{"formula": "ZrTaC2", "sg": "P4/mmm, tetragonal", "xc": "rSCAN", "atomic volume [A^3/atom]": 12}
{"formula": "PbAl2TiO6", "sg": "P-3m1, trigonal", "xc": "PBE", "atomic volume [A^3/atom]": 12}
{"formula": "GeC", "sg": "P3m1, trigonal", "xc": "LDA", "atomic volume [A^3/atom]": 11}
{"formula": "In4TeSeS2", "sg": "P3m1, trigonal", "xc": "SevenNet-l3i5+D3(BJ) (machine-learned potential)", "atomic volume [A^3/atom]": 30}
{"formula": "Li4AsH", "sg": "I41/a", "case": "-1.5% uniaxial strain along [001]", "xc": "PET-MAD-S 1.6+D3(BJ) (machine-learned potential)", "atomic volume [A^3/atom]": 15}
{"formula": "In3PSb2", "sg": "Imm2, orthorhombic", "case": "-1.5% [100] uniaxial strain", "xc": "revPBE+D3", "atomic volume [A^3/atom]": 32}
{"formula": "Li2GaAlO4", "sg": "C2/m", "xc": "r2SCAN", "atomic volume [A^3/atom]": 8}
{"formula": "In3Al3N5P", "sg": "P3m1, trigonal", "xc": "r2SCAN", "atomic volume [A^3/atom]": 14}